orthorhombic lanthanum indate, Y replacing La, 1 out of 8 by DFT-PBEsol => substitution energy 0.00 eV
(010) WSi₂C₃ surface (Imm2), 9.6 Å thin film by DFT (r2SCAN) => mean distance to the nearest neighbour 1.843 Å, distance between the film's outermost nuclei 8.151 Å, shortest distance between two atoms 1.758 Å
SrO₄Cl₂, neutral Sr-site vacancy in a sheet, 28 atoms/cell by DFT (r2SCAN) => net spin moment of the cell 2 μB, largest spin moment on one atom 0.084 μB
(001) CuIn₂Sb₂ surface (P2₁/c), 5.6 Å thin film by r2SCAN+D4+SOC => work function 4.04 eV
Al₄PAsSb₂ (P3m1) by DFT (r2SCAN) => calculated smallest direct gap 0.768 eV
AuGaSe₂ (I4̄2m) by r2SCAN-L (remark: doubtful: it includes the strain energy of another functional's geometry) => energy of formation -0.39 eV/atom
Ba2RhNi (R3m) by DFT-PBEsol (remark: without LO-TO splitting) => top optical phonon 231 cm-1
(101̄0) PdNiSn₂ surface (P3̄m1), 13.9 Å thin film by MACE-MPA-0 (machine-learned potential) => surface energy 0.86 J/m2
Cr3Si (Pm-3n), Pt substituting for Si, 1 in 8 by DFT-PBEsol => substitution energy 1.62 eV
CaRuFeSi₂ (I4̄m2), neutral Ru-site vacancy, 25 atoms/cell by DFT (r2SCAN) => spin polarisation near the Fermi level -30.31 %, net spin moment of the cell 8.67 μB, largest spin moment on one atom 2.219 μB
strontium aluminum niobate (Fm3̄m), Lu replacing Sr, 1 out of 8 by DFT-PBEsol (remark: doubtful) => net spin moment of the cell 0.135 μB, largest spin moment on one atom 0.023 μB
AgCd₂GaO₄ (I4̄2m), N replacing O, 1 out of 16 by hybrid DFT (HSE06) => density of states within about 0.4 eV of the Fermi level 0.093 states/eV per atom